Within r2SCAN meta-GGA, Ni3SiO5 (space group No. 12) is found to have a largest atomic magnetic moment of 1.59 μ_B, a spontaneous magnetization of 0.00 T and a magnetic energy difference ΔE = E_other − E_FM (lowest-energy other order) of -107 meV per magnetic atom.

Within r2SCAN meta-GGA, MgYO (space group No. 64) is found to have a shear modulus of 22 GPa and a Young's modulus (Y) of 59 GPa.

Within r2SCAN meta-GGA, a (01-11)-oriented surface of Al2LaSi2 (space group No. 164) is found to have a γ_surf of 0.8 J/m^2.

orthorhombic Nb2CuO6 was studied in r2SCAN+U, where its ρ equals 5.60 g/cm^3 and its energy above the convex hull of competing phases equals -5 meV atom⁻¹. Experiment gives Nb2CuO6 (phase not stated) a density of 5.6 g/cm³.

SnFeIr2 (space group No. 123) was studied in r2SCAN meta-GGA, where its magnetic moment equals 0.0 μB per atom.

Within HSE06 hybrid DFT, BiDyO2Cl2 (space group No. 99) (remark: 4f levels left out) is found to have a calculated E_gap of 3.9 eV.

SnHg2Ag3CsAs4Te2Se10 (space group No. 5) (element: Cs) was studied in r2SCAN+rVV10, harmonic, where its minimum optical phonon frequency at q = 0 (r2SCAN, imaginary given as negative) equals 16 cm^-1, its max. phonon frequency at q = 0 (r2SCAN, without NAC) equals 270 cm^-1, its lowest wavenumber of the cell-doubling phonons calculated with r2SCAN (negative if imaginary) equals 11 cm^-1, its r²SCAN minimum phonon frequency (negative if imaginary, otherwise set to 0) equals 0 cm^-1, its maximum phonon frequency (r2SCAN) equals 273 cm^-1 and its average phonon frequency ⟨ω⟩ calculated with r2SCAN equals 118 cm^-1.

Zr5O2N (space group No. 15) was studied in isotropic Eliashberg theory in r2SCAN, where its superconducting critical temperature T_c from the isotropic Eliashberg equations equals 1.3 K.

PbTe (space group No. 194) was studied in r2SCAN+rVV10, where its shear modulus equals 24 GPa and its Young's modulus (Y) equals 60 GPa. Experiment gives PbTe (Fm-3m) a shear modulus of 22.6 GPa. Experiment gives PbTe (cubic, Fm-3m) a Young's modulus of 56 GPa (polycrystal, 293 K, isotropic average from single-crystal data).

Pb2PtNi (space group No. 164) was studied in r2SCAN meta-GGA, where its magnetic moment equals 0.0 μB per atom.

Al2HgSi3As4 (space group No. 5) was studied in G0W0 with spin-orbit coupling, where its calculated E_gap equals 1.8 eV.

Bi2Sr4Te (space group No. 122) (carriers: both) was studied in HSE06 with spin-orbit coupling where it matters, averaged at 300 K, where its avg. m_h* at the HSE06 level equals 0.27 m_0.

In4Se5 (space group No. 5) (temperature: 600, bands: hse06, carriers: electrons, doping: 19) was studied in AMSET without the carriers' screening of phonons (r2SCAN's bands fitted to HSE06's, with spin-orbit coupling), where its μ_e (AMSET, 600 K) equals 12 cm²/(V s), its electron drift mobility along the second-best axis at T = 600 K from AMSET equals 15 cm²/(V s), its fraction of electron scattering due to polar phonons in the pure crystal at 600 K equals 88 %, its Fröhlich scattering rate for electrons in the pristine material at 600 K equals 252.5 per ps, its electron drift mobility μ computed using AMSET at a carrier density of 10¹⁹ cm⁻³ and 600 K equals 11 cm²/(V s) and its σ (AMSET, n_e = 10¹⁹ cm⁻³, T = 600 K) equals 18 S/cm.

Within r2SCAN meta-GGA, NbHfSr2O6 (space group No. 12) is found to have a volume per atom of 13 Å³ per atom.

Co2KGe2 (space group No. 139) was studied in r2SCAN meta-GGA, where its volume per atom equals 19 Å³ per atom.

Rh2Pt (space group Immm) was studied in r2SCAN meta-GGA, where its volume per atom equals 14 Å³ per atom.